DFT results

C(0001) (graphite), one impact of a neutral 30 eV Ar atom, incident along the normal, aimed at a point 0.1 Å from the highest C atom, on a line that passes 0.10 Å from C at the top and 1.36 Å from C at the top, slab at 0 K, at the moment of the greatest force on the projectile; r2SCAN+rVV10 on r2SCAN geometries (remark: not checked against measurements; one trajectory, not a mean); potential energy V (zero for the slab at rest with the projectile far away): 15.28 eV
clean W(100) surface, one impact of a neutral 15 eV He atom, incident along the normal, on a line that passes 1.65 Å from W at the top and 1.80 Å from W at the top, slab at 0 K, at the moment of the greatest force on the projectile; PBEsol on r2SCAN geometries (remark: not checked against measurements; one trajectory, not a mean); potential energy V (zero for the slab at rest with the projectile far away): 13.59 eV
clean Pt(111) surface, one impact of a neutral 4 eV Xe atom, polar angle of incidence 45°, impact parameters of 1.72 Å and 1.99 Å with respect to two first-layer Pt atoms, surface temperature 0 K, evaluated when the force on the projectile peaks; RPBE on r2SCAN geometries (remark: not checked against measurements; one trajectory, not a mean); potential energy V (zero for the slab at rest with the projectile far away): 2.11 eV
pristine Si(100) in the p(2×2) asymmetric-dimer structure, one impact of a neutral 12 eV He atom, incident along the normal, aimed at a point 0.1 Å from the middle of the widest gap between the top atoms, on a line that passes 2.00 Å from Si 1.4 Å below the top and 0.10 Å from Si 2.7 Å below the top, slab at 0 K, at the moment of the greatest force on the projectile; PBEsol on r2SCAN geometries (remark: not checked against measurements; one trajectory, not a mean); potential energy V (zero for the slab at rest with the projectile far away): 10.38 eV
m-HfO2(-111) fluorinated to 18.3 F atoms/nm², one impact of a neutral 15 eV Ar atom, incident along the normal, on a line that passes 1.14 Å from F 1.0 Å above the top and 1.30 Å from Hf 0.5 Å below the top, slab at 0 K, at the moment of the greatest force on the projectile; PBEsol on r2SCAN geometries (remark: not checked against measurements; one trajectory, not a mean); potential energy V (zero for the slab at rest with the projectile far away): 3.61 eV
clean Cu(111) surface, one impact of a neutral 25 eV H atom, normal impact on a slab at 0 K, aimed 0.1 Å away from the topmost Cu, with a top Cu atom 0.10 Å off the incident axis and another Cu, 2.1 Å deep, 1.36 Å off it, taken when the force acting on the projectile is strongest; DFT (r2SCAN) (remark: not checked against measurements; the pseudopotentials make the closest collision's repulsion too high; one trajectory, not a mean; leaves out the loss to the electrons, which may be larger); potential energy V (zero for the slab at rest with the projectile far away): 24.31 eV
rearranged form of amorphous SiO2 with F, one impact of a neutral 25 eV Ar atom, incident along the normal, aimed at a point 0.1 Å from the middle of the widest gap between the top atoms, on a line that passes 1.84 Å from F 0.5 Å below the top and 1.56 Å from O 1.2 Å below the top, slab at 0 K, at the moment of the greatest force on the projectile; DFT (r2SCAN) (remark: not checked against measurements; one trajectory, not a mean; a learned potential made the glass); potential energy V (zero for the slab at rest with the projectile far away): 12.65 eV